Calculated properties

* gallium mononitride (GaN), Fe–P defect pair (FeGa–PN), charge -1, spin 2, about Cs symmetry, nucleus: Ga with 4 N at 1.90 to 1.96 Å, 3.27 Å from the atom with the most spin, mean of 2 alike: HSE06 ⁶⁹Ga quadrupolar coupling constant CQ -16.3 MHz, η 0.26, integrated spin magnetization in the atom's Voronoi volume 0.005 electrons, s-orbital spin population in the atom's PAW sphere 0.002 electrons, integrated p spin density inside the atomic PAW sphere 0.002 electrons, d-projected spin magnetization within the atom's PAW sphere 0.002 electrons
* α-aluminum(III) oxide (R-3c), Cl–Cl defect pair (ClO–ClO), charge +1, spin 1/2, about C1 symmetry, nucleus: Al with 3 O at 1.78 to 1.80 Å, part of the defect and with the most spin: DD-PBE0 on HSE06 geometries (remark: this charge is never the stable one) ²⁷Al nuclear quadrupole coupling constant (NQCC) 4.56 MHz, integrated spin magnetization in the atom's Voronoi volume 0.389 electrons
* 4H-carborundum, Be–H defect pair (Be_Si–H_i), 4H polytype, charge 0, spin 1/2, on the quasi-cubic site of Si, about C1 symmetry, nucleus: Si with 4 C at 1.87 to 1.92 Å, 1.87 Å from the atom with the most spin: PBEsol on HSE06 geometries (remark: the isotropic part lacks core polarization) A_iso(²⁹Si) 10.5 MHz, ²⁹Si anisotropic HFCC A_aniso (A∥ = A_iso + 2A_aniso) -1.05 MHz
* a-HfO2 with an areal OH density of 6.7 nm⁻², recoil ejection of OH from the surface, 1.19 nm² cell, 0 K, one simulation of a 8.147 eV kick along the outward normal to the whole OH unit, which is anchored by 2 O-Hf bonds and whose O sits 1.41 Å below the top atom: r2SCAN molecular dynamics (remark: a learned potential made the glass) spin magnetic moment within the atom-centered spheres of the OH at 59.66 fs into the trajectory 0.44 μ_B, spin magnetic moment within the atom-centered spheres of the OH at 71.66 fs into the trajectory 0.44 μ_B, spin magnetic moment within the atom-centered spheres of the OH at 83.66 fs into the trajectory 0.45 μ_B
* gaseous MgCl(NEtMe), name: chloro(ethylmethylamido)magnesium: binary-encounter-Bethe (BEB) theory on Hartree-Fock orbitals with an ωB97M-V threshold (remark: not checked against measurements) total ionization cross section at an incident electron energy of 8 eV 0.0576 Å², total ionization cross section at an incident electron energy of 10 eV 0.502 Å², total ionization cross section at an incident electron energy of 12 eV 0.971 Å², total ionization cross section at an incident electron energy of 15 eV 2.72 Å², total ionization cross section at an incident electron energy of 20 eV 6.35 Å², total ionization cross section at an incident electron energy of 30 eV 11.4 Å²
* hydrogenated amorphous silicon carbonitride (a-SiCN:H, 21 at.% H, Si46N32C26H28 cell), reaction Si-H + HBr → Si-Br + H2 of one molecule with one Si-H bond, one representative site, reacting bond 1.5 Å, attacked Si coordinated by H (1.50 Å) and 3 C (1.78, 1.82, 1.97 Å), leaving H by 1 Si: r2SCAN+rVV10 (remark: the glass is a bond-switching model; other bonds change too; this glass's gap and easiest reactions may be those of defects) zero-point correction to ETS, with the free gas and the empty glass as reference 0.05 eV
* magnesium monoxide (MgO), O-site C (CO), spin magnetic moments of 2 and 3 μB in charge states +2 and +1, respectively: HSE06 (remark: one charge is never the lowest (negative U); one vibration describes it poorly; such values missed their lab check) effective vibrational energy ħΩ of the charge +2 state along the +2/+1 configuration coordinate 122 meV, effective vibrational energy ħΩ of the charge +1 state along the +2/+1 configuration coordinate 48 meV
* amorphous In-Zn-O with In:Zn = 1:2, O atom (bonded to 2 In and 2 Zn; 2.76 Å from the defect) at interstitial H (charge +1; as a hydroxyl; nearest metals Zn at 2.2 Å, In at 2.5 Å, In at 2.7 Å, Zn at 2.8 Å and Zn at 2.9 Å): r²SCAN (remark: such values missed their lab check; a learned potential made the glass) ¹⁷O NMR quadrupolar coupling parameter C_Q 2.84 MHz, quadrupole asymmetry parameter η 0.49
* dissociation of adsorbed C2H5 into adsorbed CH3 and CH2 on the Al-terminated Ni2Al3(10-11) surface: rev-vdW-DF2 (remark: not checked against measurements) reaction energy at infinite separation of the adsorbed species -0.41 eV
* a single Au adatom on Ir(111) under 3% of biaxial tension: transition-state theory on r2SCAN+rVV10 (remark: not checked against measurements; the program warned about an electronic state) k_hop per path along the easiest direction (T = 25 °C) 7.1e+08 s⁻¹, k_hop per path along the easiest direction (T = 100 °C) 3.2e+09 s⁻¹, k_hop per path along the easiest direction (T = 250 °C) 1.8e+10 s⁻¹, k_hop per path along the easiest direction (T = 400 °C) 4.6e+10 s⁻¹
* reaction 5 MoOCl4(g) + 26 SiH3Cl(g) → Mo5Si3(s) + 5 SiCl4(g) + 13 SiCl2(g) + 5 SiO(g) + 39 H2(g): optB88-vdW//rev-vdW-DF2 (remark: this method missed its lab check, putting depositions too far uphill) ΔE_elec of reaction 9.80 eV, Gibbs reaction energy at 200 °C, all gases at 1 bar each -9.74 eV, Gibbs reaction energy at 300 °C, all gases at 1 bar each -13.37 eV, Gibbs reaction energy at 400 °C, all gases at 1 bar each -17.03 eV
* low-cristobalite SiO2(101) with 4.9 F per nm², etch step (*O)2SiF2 + Cl(g) → (*O)SiClF2 + *O• (Cl• breaking the Si-O back bond, from the Si side; once the site has reacted with 1 HF), lateral cell area of 1.63 nm²: transition-state theory on HSE06-D3(BJ)//r2SCAN+rVV10 with a CCSD(T) cluster correction (remark: this method missed its lab check on barriers; semilocal DFT tends to lower or remove radicals' barriers) base-10 logarithm of the forward rate constant in s⁻¹ at 25 °C, with the adsorbed state as the initial state -21.8
* hexagonal wurtzite-phase CdSe, space group P6₃mc (No. 186), with I on 6.25% of the Se sites (1.1×10^21 cm^-3), ordered doping with neutral centers, lattice parameters constrained to undoped r2SCAN+rVV10 values, excluding spin-orbit coupling: LAK on r2SCAN geometries (remark: not checked against measurements) ΔEV on doping (host-core aligned) -0.045 eV, spectral weight retained by the valence band edge 89 %, I-projected weight of the valence-band edge 0.8 %, doping-induced conduction band edge shift (aligned at the host cores) -0.044 eV, conduction-band-edge spectral weight after doping 98 %, iodine character of the conduction band edge 1.6 %
* free-standing 6-cation-layer (01-11) slab of hexagonal P-3m1 La2O3, hkl for a 3.9 × 3.9 × 6.1 Å cell, 2×1 in-plane cell, +3 NH3 per face per 55 Å²: r2SCAN+rVV10 (remark: not checked against measurements) d_1,2 (cation layers numbered from the surface, mean of both surfaces) 2.945 Å, d_2,3 (cation layers numbered from the surface, mean of both surfaces) 3.018 Å, d_3,4 (cation layers numbered from the surface, mean of both surfaces) 2.952 Å
* the reaction SiH2I2* → SiH2I* + I* on Si-terminated NbSi2(10-12) precovered with 5.2 I per nm², 1.53 nm² cell: RPBE//rev-vdW-DF2 (remark: a lower path, on which other bonds change too, may exist) energy of the activated complex relative to the reactant in the gas phase 1.91 eV
* bare (010) surface of NiSi (space group Pnma, b < a and b < c), Ga atom (bonded to 3 Cl, and to Si of the surface) of intact adsorbed GaCl3, surface coverage 0.89 nm⁻²: r2SCAN+rVV10 (remark: the thin slab distorts; the surface is metastable, as it has a lower form; partly dissociated, with a bond stretched by over 18%; at best metastable, as a reacted form is lower) length of the shortest gallium–chlorine bond 2.14 Å, largest bonded Ga–Cl distance 2.49 Å, r(Ga_ads–Si_surf) 2.40 Å, vertical offset Δz from the highest non-H atom of the pre-adsorption surface 2.2 Å